First-principles data

BiGdPd, (110)-oriented film, thickness t ≈ 12 Å | DFT-PBEsol | net magnetic moment: 2.33 μB per atom
CuGa2Pd3(110) slab (space group P4/mmm), 8.8 Å thick | DFT-PBEsol | density of states within about 0.2 eV of the Fermi level: 0.389 states/eV per atom